First-principles data

Compound, Case, Functional, Remark, Wave number (harmonic) [cm⁻¹]
α-cristobalite SiO2(101) with a single-silanol density of 4.9 nm⁻², "band of the bend of OH bonded to Hf (the higher in wavenumber of 2 such; one mode per cell) at the reacting site before the step O-HfCl(OH)2* + H2O → O-Hf(OH)3* + HCl (earlier: HfCl4 binds at O-H and loses Cl as HCl, then H2O replaces the grafted group's Cl with OH, releasing HCl (twice)), computational cell 1.6 nm² in area", rev-vdW-DF2, "such values missed their lab check in r2SCAN+rVV10; less sure, as it couples to atoms that were held", 717